Calculated properties

r²SCAN+rVV10 run on Cu₄Ni (I4/m, #87), +2.4% (001) biaxial strain, out-of-plane dimension fixed finished: calculated band gap = 0.00 eV; vs measured: unstrained Cu0.8Ni0.2 (alloy): band gap = 0 eV (metallic, no gap)
rVV10 run on SnZr₂SSe₅ (P3m1, #156) finished: volume = 26.0 Å³/atom